Q: What does DD-r2SCAN give for Mg on Si's site next to interstitial O in 4H-SiC in P63mc (in its lowest form at each charge) (remark: not checked against measurements)?
A: The minimum principal component of the elastic dipole tensor for q = 0 (positive = expansive) is 13.9 eV, the intermediate eigenvalue of the elastic dipole tensor in charge state 0 (positive for lattice expansion) is 18.8 eV and the maximum eigenvalue of the elastic dipole tensor P_ij for q = 0 (positive = expansive) is 36.7 eV.

Task: estimate the binary-encounter-Bethe (BEB) theory on G0W0 levels//ωB97X-D3(BJ) result for gaseous SCl (name: sulfur monochloride) (remark: not checked against measurements).
Answer: position of the maximum in the electron ionisation cross-section 64 eV

Task: estimate the PBEsol ΔSCF on r2SCAN+rVV10 geometries result for a surface Cu atom (bonded to 9 Cu, and to Sn of the adsorbate; 0.2 Å below the adsorbate-free surface's top heavy atom) beside intact adsorbed Sn(OMe)4 on bare Cu(111) (coverage 1.14 per nm²) (remark: its lab check passed, but had no case like this; partly dissociated, with a bond stretched by over 18%).
Answer: Cu 2p3/2 core-level binding energy relative to E_F (calibrated against one experimental peak) 933.06 eV and ΔE_B(Cu 2p3/2) relative to the substrate line 0.25 eV

Task: estimate the r2SCAN+rVV10//rev-vdW-DF2 result for the reaction AlH(CH3)2* → AlH(CH3)* + CH3* on Al-terminated Al3Ta(110) precovered with 17.2 Al per nm² (1.4 nm² cell) (remark: this method puts whole depositions too far uphill; the surface itself rearranges).
Answer: reaction energy E_rxn, non-interacting separate adsorbates 0.32 eV

Task: estimate the r2SCAN+rVV10 result for the band of the wag of CH2 bonded to C and N (mixed with the twist of CH2 bonded to C and N; 2 modes per cell) at the reacting site after the step O-SiMe3* + SiH2(NEt2)2 → O-SiH2(NEt2)* + SiMe3(NEt2) (earlier: SiMe3(NMe2) binds at O-H and loses NMe2 as HNMe2) on α-cristobalite SiO2(101) surface with 4.9 single silanol groups per nm² (1.6 nm² cell) (remark: such values missed their lab check in r2SCAN+rVV10; the product may have lower forms).
Answer: intensity-weighted band centre (harmonic) 1365 cm⁻¹

Task: estimate the r²SCAN result for a substitutional Pd dopant in diamond-cubic Ge in Fd-3m (at the measured lattice, charge 0, atom: Pd with 4 Ge at 2.37 to 2.41 Å, part of the defect) (remark: the ground state's spin is unsure).
Answer: ground-state Bader charge of Pd -0.50 e

Task: estimate the r2SCAN ΔSCF on r2SCAN+rVV10 geometries result for an N atom (in C7H12HfNO; bonded to 2 C and Hf, and to La of the surface) of the adsorbed product of the step O-Hf(C5H5)(NMe2)2* + H2O → O-Hf(C5H5)(NMe2)(OH)* + HNMe2 (earlier: HfCp(NMe2)3 binds at O-H and loses NMe2 as HNMe2) on (0001)-oriented hexagonal La2O3 with a hydroxylated surface carrying 10.0 OH sites per nm² (coverage 0.83 per nm²) (remark: its lab check passed, but had no case like this; one of several forms of this termination; the surface is metastable, as it has a lower form; the product may have lower forms; a little less sure, as it converged slowly).
Answer: N 1s core-level binding energy (CLBE, from the surface's pre-adsorption vacuum level, aligned to one measured peak) 401.25 eV

Q: What does PBEsol ΔSCF on r2SCAN+rVV10 geometries give for an N atom (bonded to 2 C and Ta, and to Si of the surface; N-C 1.49 to 1.50 Å, N-Ta 2.25 Å, N-surface Si 1.87 Å) of intact adsorbed Ta(NMe2)5 on bare β-Si3N4(0001) (coverage 0.67 per nm²) (remark: not checked against measurements; the surface is metastable, as it has a lower form; at best metastable, as a reacted form is lower)?
A: The ΔBE(N 1s) referenced to N with 2 C neighbors and one Ta neighbor in gaseous Ta(NMe2)5, 5-atom average is 2.43 eV.